Calculations on AlGaNAs in P3m1, No. 156 (under an applied pressure of 3 GPa) with hybrid DFT (HSE06) yield a volume per atom of 16 Å³ per atom. With hybrid DFT (HSE06), we obtain for GaPtRh<sub>2</sub> in P4/mmm, No. 123 a calculated E<sub>g</sub> of 0.0 eV. Calculations on Al<sub>5</sub>CuCo in Cm, No. 8 with DFT (PBEsol) yield a bulk resistivity at room temperature of 20 μΩ-cm. Calculations on In<sub>2</sub>Ba<sub>3</sub>As<sub>4</sub> in C2/c, No. 15 with MACE-MPA-0+D3(BJ) (machine-learned potential) yield a θ<sub>D</sub>^el of 204.8 K.